AuAgZn2 (space group Fm-3m); SCAN; density of states within about 0.2 eV of the Fermi level 0.234 states/eV per atom; mean Fermi velocity 14.48 10⁵ m/s
TiAl (space group P4/nmm); PBEsol; density of states within about 0.2 eV of the Fermi level 0.940 states/eV per atom
TaRuIrCo (space group Pmmm), -1.5% biaxial strain in the (100) plane; LDA; density of states within about 0.2 eV of the Fermi level 0.796 states/eV per atom; mean Fermi velocity 4.193 10⁵ m/s
NbC (space group P63/mmc); PW91+SOC; density of states within about 0.2 eV of the Fermi level 0.452 states/eV per atom